Computed values

[DFT-PBEsol] tetragonal Pd6WMg (No. 123): bulk modulus = 191 GPa
[DFT-PBEsol] Sc3AuGa2 (P4/mmm): bulk modulus = 93 GPa
[DFT-PBEsol] Ir2CuZn3 (Cmmm): bulk modulus = 198 GPa
[DFT-PBEsol] monoclinic ordered CuAl0.5Ga0.5I4 (No. 5): bulk modulus = 9 GPa